Sc8Co2Ru (space group C2/m); r2SCAN; shear modulus: 27.1 GPa; Young's modulus: 73.5 GPa; Poisson ratio: 0.36; density: 4.50 g/cm³; hydrostatic bulk modulus: 85.5 GPa; universal anisotropy index: 0.20
C₁₀H₁₂F₈ (space group #14); r²SCAN+rVV10 shifted to the HSE06 gap; refractive index at 589 nm (at 47° from a): 1.51; refractive index at 589 nm (along b): 1.53; refractive index at 589 nm (at 13° from c): 1.53
Sc₅Cu₂Bi (space group #140); r2SCAN; plasma frequency: 1.88 eV; rms Fermi velocity: 1.58 ×10⁵ m/s; resistivity times mean free path: 25.1 ×10⁻¹⁶ Ω m²; lowest plasma frequency: 1.60 eV; highest plasma frequency: 2.35 eV; resistivity times mean free path along best axis: 17.9 ×10⁻¹⁶ Ω m²
YCrS₃ (space group #62); r2SCAN; volume: 18 Å³/atom
La₅Co₂Al₃ (space group #63); r2SCAN; mean Bader charge (La): 0.92 e; mean Bader charge (Co): -1.89 e; mean Bader charge (Al): -0.28 e
Sr3Pd3Sn (space group Cmcm); r2SCAN; calculated band gap: 0.0 eV
CeBr₂ (space group #160); r²SCAN+rVV10; magnetisation: 0.24 T
Ir₃Zn₈ (space group #12); r2SCAN; interband ε2 (3 eV): 10; interband ε2 (5 eV): 14
NbO2 (space group C2); r2SCAN; states at the Fermi level: 0.12 per eV per atom
Rb₃PrAc₂S₆ (space group #12); r²SCAN+rVV10; mean Bader charge (Rb): 0.80 e; mean Bader charge (Pr): 1.98 e; mean Bader charge (Ac): 2.06 e; mean Bader charge (S): -1.42 e
C₁₄H₂₂N₈O₁₂ (space group #2); r²SCAN+rVV10; electron mass (at 3° from a): 3.4 m_e; electron mass (at 7° from the normal to the ac plane): 20 m_e
CoPd3Te8 (space group C2/m); r²SCAN+rVV10; interband ε2 (3 eV): 9.8; interband ε2 (5 eV): 4.0